Calculated properties

AgCu₂Al₄ (space group No. 65) | DFT-PBEsol | bulk modulus B0 107 GPa